## ordered Cd0.8Zn0.2S [Cm]
r2SCAN meta-GGA results
a-axis lattice constant: 7.064 angstrom
b-axis length: 4.078 angstrom
cell parameter along the c axis: 16.95 angstrom

## RhBa2 [P42/mnm]
r2SCAN meta-GGA results
a-axis lattice constant: 7.249 angstrom
cell parameter along the c axis: 4.665 angstrom

## MgHgSe2 [Pmn21]
r2SCAN meta-GGA results
a-axis lattice constant: 4.303 angstrom
b-axis length: 8.539 angstrom
cell parameter along the c axis: 6.059 angstrom

## Zn4HgMgS6 [P3m1]
r2SCAN meta-GGA results
a-axis lattice constant: 3.892 angstrom
cell parameter along the c axis: 19.28 angstrom

## ordered Ga0.5Al0.5Sb [R3m]
r2SCAN meta-GGA results
a-axis lattice constant: 4.355 angstrom
cell parameter along the c axis: 42.61 angstrom

## YRhInGa4 [P4/mmm], Cu substituting for Ga, 1 in 16
r2SCAN meta-GGA results
a-axis lattice constant: 4.390 angstrom
cell parameter along the c axis: 6.826 angstrom
average of the 3 shortest interatomic distances from the doping site: 2.648 angstrom
lattice volume change on a per-atom basis: -0.412 %

## Gd2SiO5 [P21/c], N substituting for O (site 2 of 5), 1 in 20
DFT (PBEsol) results
remark: doubtful
a-axis lattice constant: 9.125 angstrom
b-axis length: 7.012 angstrom
cell parameter along the c axis: 6.711 angstrom
average of the 4 shortest interatomic distances from the doping site: 2.315 angstrom
lattice volume change on a per-atom basis: 0.287 %

## Pd9WMg2 [P4/mmm], Hg-on-Mg substitution (Hg_Mg), substituted fraction x = 1/8
r2SCAN meta-GGA results
a-axis lattice constant: 3.909 angstrom
cell parameter along the c axis: 11.93 angstrom
average of the 12 shortest interatomic distances from the doping site: 2.837 angstrom
lattice volume change on a per-atom basis: 0.591 %

## Al2Ag2SSe3 [C2], I-on-S substitution (I_S), substituted fraction x = 1/4
r2SCAN meta-GGA results
a-axis lattice constant: 12.46 angstrom
b-axis length: 6.025 angstrom
cell parameter along the c axis: 5.974 angstrom
average of the 4 shortest interatomic distances from the doping site: 2.939 angstrom
lattice volume change on a per-atom basis: 3.996 %

## Ga8TeSe3S4 [Pm]
r2SCAN+D3(BJ) results
a-axis lattice constant: 6.412 angstrom
b-axis length: 3.713 angstrom
cell parameter along the c axis: 15.95 angstrom

## SnCu2Ca2 [C2/c]
r2SCAN meta-GGA results
a-axis lattice constant: 9.811 angstrom
b-axis length: 5.628 angstrom
cell parameter along the c axis: 8.166 angstrom
theoretical density: 4.949 g cm⁻³
mean nearest-neighbor separation: 2.748 angstrom
angle between the a and c axes of the conventional cell: 104.0 °

## Pt2SnTiS8 [P2/m], Rh-on-Pt substitution (Rh_Pt) (site 1 of 2), substituted fraction x = 1/4
r2SCAN+rVV10 results
a-axis lattice constant: 6.198 angstrom
b-axis length: 3.543 angstrom
cell parameter along the c axis: 10.71 angstrom
average of the 6 shortest interatomic distances from the doping site: 2.375 angstrom
lattice volume change on a per-atom basis: -1.990 %

## Y2C electride [R-3m]
r2SCAN meta-GGA results
a-axis lattice constant: 3.620 angstrom
cell parameter along the c axis: 18.36 angstrom
theoretical density: 4.537 g cm⁻³
mean nearest-neighbor separation: 2.487 angstrom
closest atom–atom distance: 2.487 angstrom
measured: a = 3.617, c = 17.96 Å (anti-CdCl2 type)

## BeHg3Te4 [P-43m], Al substituting for Hg, 1 in 12
r2SCAN meta-GGA results
a-axis lattice constant: 6.337 angstrom
average of the 4 shortest interatomic distances from the doping site: 2.670 angstrom
lattice volume change on a per-atom basis: -0.068 %

## IrCu2Al9 [P4/mmm], Si substituting for Al (site 4 of 4), 1 in 36
r2SCAN meta-GGA results
a-axis lattice constant: 3.873 angstrom
cell parameter along the c axis: 11.61 angstrom
average of the 12 shortest interatomic distances from the doping site: 2.750 angstrom
lattice volume change on a per-atom basis: -0.291 %

## Ti3NbAl2C2 [P3m1], Zr substituting for Nb, 1 in 4
r2SCAN meta-GGA results
a-axis lattice constant: 3.079 angstrom
cell parameter along the c axis: 13.84 angstrom
average of the 3 shortest interatomic distances from the doping site: 2.277 angstrom
lattice volume change on a per-atom basis: 1.301 %

## Ta2Se [P4/nmm], Ge-on-Ta substitution (Ge_Ta) (13-fold site), 25% Ge doping
r2SCAN+D3(BJ) results
a-axis lattice constant: 3.410 angstrom
cell parameter along the c axis: 9.709 angstrom
average of the 13 shortest interatomic distances from the doping site: 2.961 angstrom
lattice volume change on a per-atom basis: 0.693 %

## Cu4Ge [P4/nbm]
r2SCAN meta-GGA results
a-axis lattice constant: 4.962 angstrom
cell parameter along the c axis: 5.425 angstrom
theoretical density: 8.125 g cm⁻³
mean nearest-neighbor separation: 2.407 angstrom
mean bond length at the Ge site for 8-fold coordination: 2.472 angstrom

## Mo2ZrO8 [P-3m1], Au-on-Mo substitution (Au_Mo), 16.7% Au doping
r2SCAN+D3(BJ) results
a-axis lattice constant: 5.818 angstrom
cell parameter along the c axis: 6.077 angstrom
average of the 4 shortest interatomic distances from the doping site: 1.878 angstrom
lattice volume change on a per-atom basis: 3.463 %

## SrSiO3 [Pm-3m], Sc substituting for Sr, 1 in 8
DFT (PBEsol) results
a-axis lattice constant: 3.655 angstrom
average of the 12 shortest interatomic distances from the doping site: 2.545 angstrom
lattice volume change on a per-atom basis: 0.235 %

## Ca8Sb5Te [I-4]
r2SCAN meta-GGA results
a-axis lattice constant: 9.470 angstrom
cell parameter along the c axis: 9.489 angstrom

## MgB7 [C2/m], Be-on-Mg substitution (Be_Mg) (2-fold site), substituted fraction x = 1/8
r2SCAN meta-GGA results
a-axis lattice constant: 10.06 angstrom
b-axis length: 10.45 angstrom
cell parameter along the c axis: 5.951 angstrom
average of the 2 shortest interatomic distances from the doping site: 1.928 angstrom
lattice volume change on a per-atom basis: 0.097 %

## NiVLaP2 [I-4m2]
r2SCAN meta-GGA results
a-axis lattice constant: 3.851 angstrom
cell parameter along the c axis: 11.73 angstrom

## Na3WO3F3 [R3]
r2SCAN meta-GGA results
a-axis lattice constant: 5.581 angstrom
cell parameter along the c axis: 14.60 angstrom